First-principles data

Crystal & Symmetry & System & Theory & Result \\
\hline
Cs2RbAl2AsSe3 & P212121 & - & r2SCAN+rVV10 & magnetic moment 0.00 Bohr magnetons per atom \\
CaZn(CO3)2 & P-4n2 & - & DFT-HSE06 & calculated VBM–CBM gap 5.79 eV \\
O$_9$Y$_4$ & P2/m, #10 & - & r2SCAN+rVV10 & mass per unit volume 4.98 g/cc; crystal binding energy relative to isolated atoms 6.27 eV per atom \\
LiPdF6 & R-3 & - & r2SCAN+rVV10 & E$_{form}$ -1.76 eV per atom \\
MnGaAl2 & I4/mmm & - & DFT-r2SCAN & shear elastic modulus 54 GPa; E-modulus 135 GPa \\
CoNbNiSi$_2$Ti & Pmc2$_1$, #26 & (0 1 0) slab, no spin & DFT-r2SCAN & E$_{vac}$ − E$_F$ 3.84 eV \\
HgS$_2$Se$_2$W$_2$ & Pm, #6 & - & DFT-r2SCAN & atomic volume 21.7 Å3/atom \\
GdIn$_{31}$O$_{48}$ & R$\bar{3}$, #148 & - & DFT-r2SCAN & mean sound velocity (Debye average) 3.36 km s⁻¹; maximum speed of sound in any direction 6.00 km s⁻¹; min. single-crystal sound speed (all directions) 2.96 km s⁻¹; characteristic acoustic impedance of the polycrystalline material 42.2 MRayl; Cahill–Watson–Pohl κ$_L$,min at T = 300 K 1.03 W m⁻¹ K⁻¹ \\
AlPtSm & Pnma, #62 & (1 1 2) slab & DFT-r2SCAN & E$_{surf}$ 1.36 J/m^2 \\
Au$_2$InSc & Cmcm, #63 & - & DFT-r2SCAN & bulk modulus B$_0$ 101 GPa \\
B$_2$O$_7$Si$_2$ & P321, #150 & (0001) slab & DFT-r2SCAN & E$_{surf}$ 0.88 J/m^2 \\
LuNi & Pnma, #62 & (2 1 1) slab, no spin & DFT-r2SCAN & E$_{surf}$ 1.46 J/m^2 \\
O$_7$P$_2$V & C2/c, #15 & - & DFT-r2SCAN & E$_{form}$ -2.41 eV per atom \\
ordered NaAlSiTeSe$_{2.5}$S$_{0.5}$ & P$\bar{1}$, #2 & - & r2SCAN+rVV10 & shear elastic modulus 9 GPa; E-modulus 25 GPa \\
Ca2PbZrO6 & R3 & - & DD-r2SCANH with spin-orbit coupling & DD-r²SCANH E$_g$(min. direct) − E$_g$(fundamental) 0.02 eV \\
Al$_2$B$_4$NaTi & P6$_3$/mmc, #194 & - & DFT-r2SCAN & magnetic moment 0.00 Bohr magnetons per atom \\